DFT results

formula & symmetry & method & calculated band gap E$_{g}$ [eV] \\
\hline
YRh$_{2}$NiB & P4/mmm, tetragonal & r2SCAN-L & 0.00 \\
SrMgAuGa & R3m, rhombohedral & rVV10 & 0.00 \\
HfPd$_{2}$Si & P6$_{3}$/mmc, hexagonal & LDA & 0.00 \\
B7NAs6 & I-4m2 & GW (G0W0 from r2SCAN) & 0.97 \\
RbScSe$_{2}$ & P$\bar{3}$m1, trigonal & QSGW & 3.33 \\
YHfTiIr$_{2}$ & F222, orthorhombic & PBEsol+DMFT & 0.00 \\
ordered In$_{1.5}$Ga$_{0.5}$NAs & Amm2, orthorhombic & HSE06 & 0.00 \\
SrGa$_{3}$Si & I4mm, tetragonal & HSE06 & 0.00 \\